crystal	space group	functional	calculated band gap including spin-orbit coupling [eV]
Ta2Ni3Pt4	C2/m	r2SCAN meta-GGA	0.00
Rh2ZnSn	Fm-3m	r2SCAN meta-GGA	0.00
Al$_{4}$PtPd$_{3}$Sr$_{2}$	P$\bar{4}$m2, #115	r2SCAN meta-GGA	0.00
AuNb$_{2}$C	R$\bar{3}$m, #166	r2SCAN meta-GGA	0.00
ZnPt$_{2}$Ti$_{3}$	Pmma, #51	r2SCAN meta-GGA	0.00
SnInCo	F$\bar{4}$3m, #216	r2SCAN meta-GGA	0.00
Pt$_{4}$Pd$_{3}$Co	I4/mmm, #139	r2SCAN meta-GGA	0.00
Pt$_{6}$Ca$_{2}$P	C2/m, #12	r2SCAN meta-GGA	0.00
YbHg3	P63/mmc	r2SCAN meta-GGA	0.00
Zn$_{9}$Au$_{2}$Y	I4$_{1}$/amd, #141	r2SCAN meta-GGA	0.00
GaBa$_{4}$Sb	Pnma, #62	HSE06 hybrid DFT	0.00
Sn$_{2}$TiCuSe$_{5}$	Cmc2$_{1}$, #36	HSE06 hybrid DFT	0.00
Pt$_{14}$PdW	P4/mmm, #123	r2SCAN meta-GGA	0.00
InIr$_{2}$Nb$_{2}$	P4/mbm, #127	r2SCAN meta-GGA	0.00
TiWB4	Immm	r2SCAN meta-GGA	0.00
InNaGe	F$\bar{4}$3m, #216	HSE06 hybrid DFT	0.00
IrCo$_{3}$	Pnma, #62	r2SCAN meta-GGA	0.00
CuAu4Al3	I4/mmm	r2SCAN meta-GGA	0.00
Sr2PtAuN	P4/mmm	HSE06 hybrid DFT	0.00
AuAg$_{4}$Ba$_{7}$	Cm, #8	r2SCAN meta-GGA	0.00
NbMn4Ir	F-43m	r2SCAN meta-GGA	0.00
AlZnTiHf	P4mm, #99	r2SCAN meta-GGA	0.00
Cu$_{2}$NbHfSi$_{4}$	P4mm, #99	r2SCAN meta-GGA	0.00
PdSiTe$_{4}$	C2/m, #12	HSE06 hybrid DFT	0.00
Bi$_{3}$La$_{8}$AsTe$_{4}$	R$\bar{3}$m, #166	r²SCAN+rVV10	0.00
AuBiAgSe$_{3}$	P2$_{1}$/m, #11	r²SCAN+rVV10	0.00
Y$_{4}$Sb$_{2}$PSe	P2/m, #10	r²SCAN+rVV10	0.00
Sr2SnBi2	Immm	HSE06 hybrid DFT	0.00
In$_{3}$PtLa$_{6}$	Pnnm, #58	r2SCAN meta-GGA	0.00
InCaAs	P4/nmm, #129	HSE06 hybrid DFT	0.00
Co2AuS4	Fd-3m	HSE06 hybrid DFT	0.00
Sn$_{2}$InSc$_{3}$	C2/c, #15	r2SCAN meta-GGA	0.00